DFT results

With r2SCAN+rVV10, we obtain for Ta_i in Bi3SbTe6 [R-3m] (alloy with an ordered atomic arrangement) a tantalum Bader net charge at a total defect charge of +5 of 1.49 e and a tantalum Bader net charge at a total defect charge of +1 of 1.16 e.